PBEsol + Kubo-Greenwood run on copper (Cu) (Fm-3m, #225), ruthenium atoms randomly occupying copper lattice sites, concentration of 5.8 per 100 host sites, no thermal vibrations, isotropic average finished: residual resistivity = 57.2 μΩ cm, residual resistivity per defect concentration = 9.9 μΩ cm per % of sites